r2SCAN+rVV10, for the best-conducting or the mean polarisation gives W3Ta13 (Amm2) (remark: above a zero of ε1 at 2.00 eV that is too damped to count) an energy of the lowest plasmon for the best-conducting or the mean polarisation of 22.95 eV.
PBEsol, for the best-conducting or the mean polarisation predicts that Ga3Te (R-3m) (wavelength: 633, thickness: 10) has an energy of the lowest plasmon for the best-conducting or the mean polarisation of 14.14 eV.
r2SCAN, for the best-conducting or the mean polarisation gives CoGa3 (P42/mnm) (remark: above a zero of ε1 at 0.30 eV that is too damped to count) an energy of the lowest plasmon for the best-conducting or the mean polarisation of 14.71 eV.
r2SCAN, for the best-conducting or the mean polarisation predicts that GaFe3Ge2 (P6/mmm) (wavelength: 413, thickness: 10) (remark: above a zero of ε1 at 0.36 eV that is too damped to count) has an energy of the lowest plasmon for the best-conducting or the mean polarisation of 18.03 eV.
r2SCAN+rVV10, for the best-conducting or the mean polarisation predicts that Pd7Se4 (P21212) (remark: above a zero of ε1 at 0.52 eV that is too damped to count) has an energy of the lowest plasmon for the best-conducting or the mean polarisation of 18.11 eV.
r2SCAN+rVV10, for the best-conducting or the mean polarisation predicts that Bi2AuNi (P-3m1) has an energy of the lowest plasmon for the best-conducting or the mean polarisation of 14.03 eV.
r2SCAN, for the best-conducting or the mean polarisation gives ZrHf4C4 (I4/m) (remark: above a zero of ε1 at 0.94 eV that is too damped to count) an energy of the lowest plasmon for the best-conducting or the mean polarisation of 20.24 eV.
r2SCAN, for the best-conducting or the mean polarisation predicts that AlCo6Fe5 (Immm) (remark: above a zero of ε1 at 1.78 eV that is too damped to count) has an energy of the lowest plasmon for the best-conducting or the mean polarisation of 16.53 eV.
r2SCAN, for the best-conducting or the mean polarisation gives W5Nb (Cmmm) (remark: above a zero of ε1 at 2.14 eV that is too damped to count) an energy of the lowest plasmon for the best-conducting or the mean polarisation of 15.43 eV.
r2SCAN, for the best-conducting or the mean polarisation predicts that CuSrGe3 (I4mm) has an energy of the lowest plasmon for the best-conducting or the mean polarisation of 14.17 eV.
r2SCAN, for the best-conducting or the mean polarisation predicts that Zr2Mo2C3 (C2/m) (remark: above a zero of ε1 at 2.39 eV that is too damped to count) has an energy of the lowest plasmon for the best-conducting or the mean polarisation of 21.35 eV.
r2SCAN, for the best-conducting or the mean polarisation gives Co9YSi2 (I41/amd) (remark: above a zero of ε1 at 5.17 eV that is too damped to count) an energy of the lowest plasmon for the best-conducting or the mean polarisation of 17.72 eV.
r2SCAN, for the best-conducting or the mean polarisation predicts that Hf6CN2 (P-31m) (remark: above a zero of ε1 at 1.78 eV that is too damped to count) has an energy of the lowest plasmon for the best-conducting or the mean polarisation of 19.37 eV.
r2SCAN, for the best-conducting or the mean polarisation predicts that AlZr3O (Cmcm) (remark: above a zero of ε1 at 1.47 eV that is too damped to count) has an energy of the lowest plasmon for the best-conducting or the mean polarisation of 16.19 eV.
r2SCAN, for the best-conducting or the mean polarisation predicts that PbTaSe2 (P-6m2) (remark: above a zero of ε1 at 1.45 eV that is too damped to count) has an energy of the lowest plasmon for the best-conducting or the mean polarisation of 17.95 eV.
r2SCAN, for the best-conducting or the mean polarisation gives T2-phase Ta5GeB2 (wavelength: 633, thickness: 10) (remark: above a zero of ε1 at 0.64 eV that is too damped to count) an energy of the lowest plasmon for the best-conducting or the mean polarisation of 22.44 eV.
r2SCAN, for the best-conducting or the mean polarisation predicts that CuYSb2 (P4/nmm) (remark: above a zero of ε1 at 2.08 eV that is too damped to count) has an energy of the lowest plasmon for the best-conducting or the mean polarisation of 15.15 eV.
r2SCAN, for the best-conducting or the mean polarisation predicts that Ni4Ca3As4 (Immm) (remark: above a zero of ε1 at 1.02 eV that is too damped to count) has an energy of the lowest plasmon for the best-conducting or the mean polarisation of 16.27 eV.
r2SCAN, for the best-conducting or the mean polarisation predicts that AlZnEr (P63/mmc) (remark: above a zero of ε1 at 1.10 eV that is too damped to count) has an energy of the lowest plasmon for the best-conducting or the mean polarisation of 14.13 eV.
r2SCAN+rVV10, for the best-conducting or the mean polarisation gives Ag2TeSe2 (C2/m) (remark: above a zero of ε1 at 0.69 eV that is too damped to count) an energy of the lowest plasmon for the best-conducting or the mean polarisation of 13.93 eV.
r2SCAN, for the best-conducting or the mean polarisation gives Fe3Tc2Si (I41/amd) (remark: above a zero of ε1 at 0.38 eV that is too damped to count) an energy of the lowest plasmon for the best-conducting or the mean polarisation of 19.74 eV.
r2SCAN, for the best-conducting or the mean polarisation predicts that Y5Co19P12 (P-62m) (remark: above a zero of ε1 at 0.42 eV that is too damped to count) has an energy of the lowest plasmon for the best-conducting or the mean polarisation of 20.15 eV.
r2SCAN, for the best-conducting or the mean polarisation predicts that CoZrScSi2 (C2/m) (remark: above a zero of ε1 at 0.59 eV that is too damped to count) has an energy of the lowest plasmon for the best-conducting or the mean polarisation of 17.88 eV.
r2SCAN, for the best-conducting or the mean polarisation gives AgCoTb4 (F-43m) (remark: above a zero of ε1 at 0.47 eV that is too damped to count) an energy of the lowest plasmon for the best-conducting or the mean polarisation of 12.52 eV.
r2SCAN, for the best-conducting or the mean polarisation predicts that MoNbTa2Te8 (Pm) (remark: above a zero of ε1 at 1.33 eV that is too damped to count) has an energy of the lowest plasmon for the best-conducting or the mean polarisation of 18.81 eV.
r2SCAN, for the best-conducting or the mean polarisation gives Hf4AlC2 (P63/mmc) (remark: above a zero of ε1 at 2.39 eV that is too damped to count) an energy of the lowest plasmon for the best-conducting or the mean polarisation of 18.17 eV.
r2SCAN, for the best-conducting or the mean polarisation predicts that Ruddlesden-Popper Ru2Ca3O7 has an energy of the lowest plasmon for the best-conducting or the mean polarisation of 1.23 eV.
r2SCAN+rVV10, for the best-conducting or the mean polarisation predicts that CdSr3Li (Cmcm) has an energy of the lowest plasmon for the best-conducting or the mean polarisation of 6.25 eV.
r2SCAN, for the best-conducting or the mean polarisation predicts that V2TiN (P4/nmm) (remark: above a zero of ε1 at 1.94 eV that is too damped to count) has an energy of the lowest plasmon for the best-conducting or the mean polarisation of 12.24 eV.
r2SCAN, for the best-conducting or the mean polarisation gives Cu2ZrIn (Fm-3m) (remark: above a zero of ε1 at 1.04 eV that is too damped to count) an energy of the lowest plasmon for the best-conducting or the mean polarisation of 13.82 eV.
r2SCAN+rVV10, for the best-conducting or the mean polarisation predicts that TbScTe (P4/nmm) (remark: above a zero of ε1 at 0.78 eV that is too damped to count) has an energy of the lowest plasmon for the best-conducting or the mean polarisation of 15.55 eV.
r2SCAN, for the best-conducting or the mean polarisation gives NbPSe (Immm) (remark: above a zero of ε1 at 0.72 eV that is too damped to count) an energy of the lowest plasmon for the best-conducting or the mean polarisation of 20.82 eV.